| Formula | Symmetry | Case | Functional | Remark | Result |
|---|---|---|---|---|---|
| CsAuO | I4/mmm, No. 139 | - | MACE-MPA-0 (machine-learned potential) | - | formation energy -0.94 eV per atom |
| Ca2ZrO4 | Pbam | (010) surface, 19.6 Å film | WC | doubtful: it includes the strain energy of another functional's geometry | surface energy γ 1.28 J/m^2 |
| YRh₂PtB | P2/m, No. 10 | - | PBEsol | - | D(E) averaged from about 0.4 eV below to about 0.4 eV above E_F 0.139 states/eV per atom |
| NaZnSO₄F | C2/c, No. 15 | neutral V_S defect, 32-atom cell | r2SCAN | - | average outward displacement of the defect's nearest neighbors -0.193 angstrom; largest host-atom relaxation distance 0.276 angstrom |
| CdCN2 | R-3m | Ge substituting for N, 6.25% Ge | PBEsol | doubtful | total spin moment m_s of the cell 0.375 μB; largest on-site spin moment 0.029 μB |
| MgZrAg | - | film with its surfaces parallel to the (110) planes, about 12 Å thick (on the ordered crystal's own axes), with Cu for the outermost Ag | PBEsol | - | calculated band gap 0.00 eV |
| LaAg₈Zn₄ | I4/mmm, No. 139 | - | MACE-MPA-0 (machine-learned potential) | - | VRH shear modulus G 18.59 GPa; E_VRH 51.56 GPa; elastic stiffness c11 124.5 GPa; elastic stiffness c12 53.65 GPa; elastic stiffness c13 51.10 GPa; elastic stiffness c33 122.3 GPa |
| Ag3In | P63/mmc | Pb substituting for In, 1 in 6 | v2-sregTM | - | D(E) averaged from about 0.4 eV below to about 0.4 eV above E_F 0.318 states/eV per atom |
| Pb₃Sn₂Se₂Te₃ | C2/m, No. 12 | - | LDA | - | calculated minimum direct band gap 0.213 eV |
| NbRuP | Pnma, No. 62 | (001)-oriented surface, 10.7 Å film | BEEF-vdW | - | E_vac − E_F 4.19 eV |
| Sc₄CrCuC₄ | Cm, No. 8 | - | MACE-MPA-0 (machine-learned potential) | - | B_0 120 GPa |
| Y₃PdNiCuAl₃ | P3, No. 143 | neutral Ni_Al defect, 27-atom cell | r2SCAN | - | average outward displacement of the defect's nearest neighbors -0.020 angstrom; largest host-atom relaxation distance 0.097 angstrom |
| CdOsF6 | R-3 | neutral F vacancy, 32-atom cell | r²SCAN+rVV10 | doubtful: the cells may differ in a second way, such as a distortion that only some of them made, so their differences needn't come from the stated change | D(E) averaged from about 0.4 eV below to about 0.4 eV above E_F 0.126 states/eV per atom |
| Na₂FeSe₂ | Ibam, No. 72 | - | PBEsol+SOC | not the ground state | largest on-site spin moment 3.218 μB; maximum absolute m_orb over all atomic sites 0.089 μB |
| MgCd2Cu | Fmmm | - | HSE06 | - | calculated band gap 0.00 eV |
| CsMnBiCl₆ | P312, No. 149 | (112̄0)-oriented surface, 3.4 Å film | AM05 | - | E_vac − E_CBM 3.79 eV |
| TiPtAuCu | I-4m2 | (100) surface, 7.8 Å film | r2SCAN | - | E_vac − E_F 5.04 eV |
| V4Mo3 | R-3m | (0001) surface, 18.6 Å film | r2SCAN | - | D(E) averaged from about 0.2 eV below to about 0.2 eV above E_F 0.895 states/eV per atom |
| Ti3TaSn2 | P-3m1 | (10-10) surface, 16.1 Å film | rVV10 | - | E_vac − E_F 4.33 eV |
| Zr2Ni3Sn2 | R3m | - | HSE06 | - | D(E) averaged from about 0.4 eV below to about 0.4 eV above E_F 0.260 states/eV per atom |
| Pd₃NiSi₄ | Pm, No. 6 | - | PET-OMat-S (machine-learned potential) | - | Debye temperature from elastic constants 382.5 K |
| L10 TaIr | - | (110)-oriented surface, 10.1 Å film | PBEsol | - | D(E) averaged from about 0.2 eV below to about 0.2 eV above E_F 1.024 states/eV per atom |
| La₂Ir₄AlSn₃ | P4̄m2, No. 115 | Ge_Al defect, 1 in 4 | r2SCAN | - | energy of substitution 0.37 eV |
| V₅Au | Cmmm, No. 65 | (100)-oriented surface, 6.5 Å film | HISS | - | calculated band gap 0.00 eV |